Simulation summary

With r2SCAN, we obtain for BaGaSi in P-6m2 (at the lattice parameters of BaCuSi) a resistivity times mean free path, ρλ (in the basal plane) of 17.12 10⁻¹⁶ Ω m² and a resistivity times mean free path, ρλ (along c) of 52.13 10⁻¹⁶ Ω m².
Calculations on Ba2Au in R-3m (at the lattice parameters of Ba2Pt) with PBEsol yield a resistivity times mean free path, ρλ (in the basal plane) of 23.11 10⁻¹⁶ Ω m² and a resistivity times mean free path, ρλ (along c) of 17.99 10⁻¹⁶ Ω m².